orthorhombic magnesium silicon nitride [Pna21], Pd at the Si position (Pd_Si), 1 in every 8 substituted; TASK; net spin moment of the cell: 1.997 μB; largest spin moment on one atom: 0.822 μB
Ga3BN3P [P3m1], neutral Ga vacancy (V_Ga) (site 1 of 3), pure-element reservoirs, 32-atom supercell; DFT (LDA) (remark: doubtful: it includes the strain energy of another functional's geometry); formation energy: 6.27 eV
La2PdCuGe2 [P-6m2], neutral Ge vacancy (next to 3 Pd), 24-atom cell; HSE12 (remark: doubtful: the cell's symmetry or starting geometry may have kept it from a lower structure); density of states within about 0.4 eV of the Fermi level: 0.289 states/eV per atom
HfZr3N2 [Cmmm], Sn substituting for Hf, 1 in 4; r2SCAN+SOC; density of states within about 0.4 eV of the Fermi level: 0.445 states/eV per atom
NaLi5Te2F2 [I4/mmm]; DFT (PBEsol) (remark: doubtful); mean electron effective mass: 0.46 m_e
Pt4Si (100) surface [P4/nmm], 3.9 Å thick; DFT (PBEsol); surface energy: 1.99 J/m2
K2NiF4-type Ca2SiO4 [I4/mmm], (100) surface, 8.9 Å film; DFT (PBEsol); surface energy: 1.28 J/m2
MgZrPtAg (110) surface [F-43m], 9.3 Å thick; DFT (LDA) (remark: doubtful: it includes the strain energy of another functional's geometry); surface energy: 1.73 J/m2
La2NBi (100) surface [P4/nmm], 4.8 Å thick; BLYP (remark: doubtful: it includes the strain energy of another functional's geometry); surface energy: 0.53 J/m2
MgZr4Zn [P4/mmm], (110) surface, 8.9 Å film; DFT (LDA); work function: 3.28 eV
BeTl2GeTe4 [I-42m], Bi at the Be position (Bi_Be), 1 in every 4 substituted; hybrid DFT (HSE06); theoretical widest gap near the Fermi level: 0.504 eV; theoretical gap between filled and empty levels: 0.000 eV
HfTi2C [Cmmm], neutral interstitial O atom (O_i), 36-atom supercell; DFT (r2SCAN); largest shift of a host atom: 0.146 Å
Ti3Ta2NbGeSi2 [Amm2]; LDA (VWN); density of states within about 0.4 eV of the Fermi level: 0.781 states/eV per atom
PbSnSSe [Cm], As at the Se position (As_Se) (next to 2 Pb and 3 Sn), 1 in every 6 substituted; r2SCAN+rVV10; theoretical widest gap near the Fermi level: 0.589 eV; theoretical gap between filled and empty levels: 0.000 eV
ordered Mo0.5W0.5O3 [P4mm], neutral Mo vacancy (V_Mo), 32-atom supercell; DFT (r2SCAN) (remark: doubtful: the cell's symmetry or starting geometry may have kept it from a lower structure); mean outward shift of the defect site's first shell of neighbours: -0.400 Å; largest shift of a host atom: 1.691 Å
Mo3Pd13 [Amm2], Pt at the Pd position (Pt_Pd) (site 1 of 7), 1 in every 26 substituted; OFR2 (remark: doubtful: it includes the strain energy of another functional's geometry); substitution energy: -0.23 eV